compound & space group & case & functional & remark & result \\
\hline
Zn$_{4}$Al$_{3}$(0001) & No. 176 & 11.5 Å thick film & PBEsol & doubtful & density of electronic states g(E) within roughly 0.2 eV on either side of the Fermi level 0.366 states/eV per atom \\
ordered Sn$_{0.0625}$Ge$_{0.9375}$ & No. 160 & neutral Ge monovacancy (VGe) (site 14 of 15), 48 atoms per supercell & LDA & - & calculated HOMO-LUMO gap 0.000 eV \\
Ba$_{3}$Zn$_{2}$Sn$_{2}$ & No. 12 & substitutional Sr on the Ba site (SrBa) (8-fold site), on 1 of 12 sublattice sites & HSEsol & - & density of electronic states g(E) within roughly 0.4 eV on either side of the Fermi level 0.472 states/eV per atom \\
LuSi2NbO8 & I-4 & neutral Lu vacancy, 60-atom cell, from the pure elements & WC & doubtful: it includes the strain energy of another functional's geometry & E$_{form}$ 15.02 eV \\